DFT results

## CuIn₂ (space group Fm3̄m), wavelength: 633, thickness: 10
r²SCAN results
lowest plasma energy ħω_p over all polarisations: 8.51 eV
reflectance at 633 nm: 70 %
Q_LSP (−ε′/ε″) at 633 nm: 0.25
CIELAB lightness: 91
a*: -5
CIELAB b*: -3

## TlCuHfS3 (space group Cmcm)
r²SCAN results
isotopically pure average lattice thermal conductivity at 300 K (r2SCAN, BTE): 1.59 W/(m K)
fractional four-phonon contribution to the inverse lifetime of heat-carrying phonons at 300 K from Boltzmann transport theory at the r2SCAN level: 21 %

## RuP8 (space group C2/m)
r²SCAN results
mass density: 3.82 g/cm^3
atomisation energy per atom: 3.93 eV per atom
density of states at the Fermi level: 0.145 per eV per atom

## InCrO₃ (space group R3̄)
r²SCAN+U results
enthalpy of formation: -2.12 eV per atom

## Li₂ZnSb (space group F4̄3m)
r²SCAN+rVV10 results
volume per atom: 18.5 Å^3/atom

## Ba₃O₂(O₂) (space group I4/mmm)
r²SCAN results
separation ΔE between the top valence band and the next lower band at the hole band edge: 0.01 eV
minimum energy separation to the next conduction band for states near the CBM: 0.91 eV
smallest separation ΔE_min to the next band for near-edge hole states: 0.00 eV

## BiSiTe3 (space group R-3)
r²SCAN+D4 results
volume per atom: 34.0 Å^3/atom

## zinc platinocyanide (ZnPt(CN)₄) (space group P4₂/mcm)
HSE results
theoretical E_g (direct): 5.52 eV

## ScCdAsSe (space group P3m1)
r²SCAN results
conduction-band effective mass: 0.77 m_0

## LiDyPdBi (space group F4̄3m)
a learned potential, Reuss's bound at 300 K, on a structure that the potential relaxed and DFT didn't results
MLIP-predicted bulk modulus (Reuss average) at 300 K: 65.2 GPa

## LuScRh₂ (space group Fm3̄m)
r²SCAN results
r2SCAN square-wire resistivity ρ (w = 8 nm, T = 300 K): 18.5 μΩ cm

## Sr₂Pd₂Cd (space group Immm)
r²SCAN+rVV10 results
net magnetization: 0.00 μB per atom

## Rb2LiAlF6 (space group I4/mmm)
HSE results
theoretical band-gap energy: 9.36 eV

## MgZrRhTl (space group F4̄3m)
r²SCAN+rVV10 results
static relative permittivity: 39.0

## Li7BaZn4 (space group P-3m1)
r²SCAN results
net magnetization: 0.03 μB per atom

## LuSbO₄ (space group C2/c)
r²SCAN results
net magnetization: 0.00 μB per atom